With HSE06, we obtain for In2S3 (indium sulphide) (space group R-3c) (under uniaxial strain of -0.5% in the [11-20] direction) a mean strain normal to the load axis of 0.182 %.
Calculations on trigonal barium silicide (under uniaxial strain of +0.8% in the [11-20] direction) with r2SCAN yield a mean strain normal to the load axis of -0.225 %.
With HSE06, we obtain for MgCd4S4Te (space group R3m) (under uniaxial strain of -1.2% in the [0001] direction) a mean strain normal to the load axis of 0.357 %.
With HSE06, we obtain for PbSn2Mg2Te5 (space group I4mm) (under uniaxial strain of +2% in the [110] direction) a mean strain normal to the load axis of -0.177 %.
Calculations on ε-tellurium(IV) iodide (under uniaxial strain of +0.75% in the [001] direction) with r2SCAN+D3(BJ) yield a mean strain normal to the load axis of -0.200 %.
Calculations on Sn2Ge3Se2Te3 (space group Imm2) (under uniaxial strain of +3% in the [001] direction) with r2SCAN yield a mean strain normal to the load axis of -0.555 %.
With r2SCAN+rVV10, we obtain for W3Se2Te4 (space group P3m1) (under uniaxial strain of -1.6% in the [1-100] direction) a mean strain normal to the load axis of 0.268 %.
With PBEsol, we obtain for Pd6NiAg (space group P4/mmm) (under uniaxial strain of +1% in the [001] direction) a mean strain normal to the load axis of -0.399 %.
Calculations on TiVMo2O6 (space group R3) (-2% uniaxial strain along [0001]) with r2SCAN yield a mean strain normal to the load axis of 0.995 %.
Calculations on CuInSn6 (space group R-3) (under uniaxial strain of -3.6% in the [1-100] direction) with r2SCAN yield a mean strain normal to the load axis of 2.703 %.
Calculations on Mo3Cr2 (space group P4/mmm) (under uniaxial strain of +2.4% in the [001] direction) with r2SCAN yield a mean strain normal to the load axis of -0.620 %.
Calculations on La2STeH2 (space group P-3m1) (under uniaxial strain of +3% in the [1-100] direction) with HSE06 yield a mean strain normal to the load axis of -0.651 %.
With r2SCAN, we obtain for KCoF3 (potassium cobalt trifluoride) (space group P4/mmm) (under uniaxial strain of +1.5% in the [001] direction) a mean strain normal to the load axis of -0.292 %.
Calculations on V2GaS4 (space group I41/amd) (-1% uniaxial strain along [110]) with PBEsol yield a mean strain normal to the load axis of 0.361 %.
Calculations on MgHg5SeTe5 (space group P3m1) (under uniaxial strain of -0.75% in the [1-100] direction) with r2SCAN yield a mean strain normal to the load axis of 0.278 %.
Calculations on Ba2ScTaO6 (space group P4/mmm) (under uniaxial strain of -1.5% in the [001] direction) with PBEsol yield a mean strain normal to the load axis of 0.304 %.
With HSE06, we obtain for stannite CZGS (under uniaxial strain of +2% in the [001] direction) a mean strain normal to the load axis of -0.948 %.
With r2SCAN, we obtain for Nb2Os3Sn2 (space group R3m) (under uniaxial strain of -2% in the [0001] direction) a mean strain normal to the load axis of 0.567 %.
Calculations on CoPt2Ni3Si6 (space group P4mm) (under uniaxial strain of +1% in the [110] direction) with r2SCAN yield a mean strain normal to the load axis of -0.183 %.
With r2SCAN, we obtain for CsRbNbCl4Br2 (space group I-4m2) (under uniaxial strain of -1.5% in the [001] direction) a mean strain normal to the load axis of 0.517 %.
With rVV10, we obtain for VSn4Te10 (space group P-3m1) (under uniaxial strain of -3% in the [11-20] direction) a mean strain normal to the load axis of 1.861 %.
With r2SCAN, we obtain for Ba3SrNb2O9 (space group P-3m1) (under uniaxial strain of +1.2% in the [11-20] direction) a mean strain normal to the load axis of -0.406 %.
With r2SCAN, we obtain for La2Ni4ZnGa3 (space group P-4m2) (-2.4% uniaxial strain along [110]) a mean strain normal to the load axis of 1.216 %.
With r2SCAN, we obtain for NaAgCdSeS (space group P3m1) (under uniaxial strain of +1.5% in the [1-100] direction) a mean strain normal to the load axis of -0.493 %.